{"compound": "CaRuCoSi2", "space_group": "I-4m2", "method": "MS-B86bl", "remark": "doubtful: it includes the strain energy of another functional's geometry", "formation enthalpy [eV per atom]": -0.57}
{"compound": "rhombohedral BeZn3TeS3", "space_group": "R3m", "method": "PET-MAD-S 1.6 (machine-learned potential)", "formation enthalpy [eV per atom]": -0.88}
{"compound": "hexagonal RuNi2Cu", "space_group": "P-6m2", "method": "PBEsol", "formation enthalpy [eV per atom]": 0.10}
{"compound": "MgCdTeSe", "space_group": "Cc", "method": "PBEsol+D3(BJ)", "remark": "doubtful: it includes the strain energy of another functional's geometry", "formation enthalpy [eV per atom]": -0.65}
{"compound": "tetragonal ordered Zr2.5Ti0.5Pd5", "space_group": "I4mm", "method": "PET-OMat-S (machine-learned potential)", "formation enthalpy [eV per atom]": -0.73}
{"compound": "hexagonal La3Pd2NiSn3", "space_group": "P-62m", "method": "optPBE-vdW", "remark": "doubtful: it includes the strain energy of another functional's geometry", "formation enthalpy [eV per atom]": -0.86}
{"compound": "trigonal Ca6SbP5", "space_group": "P31m", "method": "PET-OMat-S (machine-learned potential)", "formation enthalpy [eV per atom]": -1.03}
{"compound": "hexagonal CaAu2Al", "space_group": "P6_3/mmc", "method": "MS1", "remark": "doubtful: it includes the strain energy of another functional's geometry", "formation enthalpy [eV per atom]": -0.77}